DFT results

La<sub>2</sub>RhIrGe<sub>2</sub> in Pmc2<sub>1</sub>, #26 by r2SCAN => volume per atom 20.8 Å^3/atom
BaPd<sub>2</sub>Ga<sub>2</sub> in I4/mmm, #139 by r2SCAN => volume per atom 22.1 Å^3/atom
SrRhSi<sub>3</sub> in I4mm, #107 by r2SCAN => volume per atom 18.1 Å^3/atom
Mn<sub>6</sub>O<sub>7</sub>F<sub>5</sub> in P1, #1 by r²SCAN+U => volume per atom 10.6 Å^3/atom
V<sub>9</sub>Mo in C2/m, #12 by r2SCAN => volume per atom 13.6 Å^3/atom
BaSr<sub>2</sub>Mg<sub>2</sub>Ga<sub>2</sub> in R-3m, #166 by r2SCAN => volume per atom 33.4 Å^3/atom
Na<sub>3</sub>LiRuO<sub>5</sub> in P-1, #2 by r2SCAN => volume per atom 11.0 Å^3/atom
Rb3NaZn2F9 in P-3m1 by r2SCAN => volume per atom 14.4 Å^3/atom